formula, space group, theory, remark, optical absorption edge at 1 μm⁻¹ (direct transitions only) [eV], calculated E_onset − Eg [eV], optical absorption edge at 10 μm⁻¹ (direct transitions only) [eV], direct absorption coefficient at 589 nm [per μm], η_max of an ideal 0.5 μm thick solar cell (direct transitions only) [%]
TlReO2F4, #113, r²SCAN+rVV10 shifted to the HSE06 gap, -, 3.92, 0.11, 4.92, 0.00, 0.1
Rb3PbMn2Br9, #164, r²SCAN+U+rVV10 shifted to the HSE06 gap, -, 4.03, 0.42, 4.16, 0.00, 0.0
Cs6Dy21S34Cl, #12, r²SCAN+rVV10 shifted to the HSE06 gap, 4f levels left out, 3.18, 0.43, 3.61, 0.00, 3.1
Cs2HfCl4F2, #12, r²SCAN+rVV10 shifted to the HSE06 gap, -, 5.97, 0.19, 6.04, 0.00, 0.0
C6H6AgBF4N4, Pc, r²SCAN+rVV10 shifted to the HSE06 gap, -, 4.78, 0.18, 5.14, 0.00, 0.0
C12H36AlCl3O6S6, #148, r²SCAN+rVV10 shifted to the HSE06 gap, -, 5.63, 0.17, 6.51, 0.00, 0.0
C5H4ClNO, #43, r²SCAN+rVV10 shifted to the HSE06 gap, -, 4.31, 0.06, 4.40, 0.00, 0.0
apatite Ca5(PO4)3F, -, r²SCAN shifted to the HSE06 gap, -, 8.19, 0.71, 8.48, 0.00, 0.0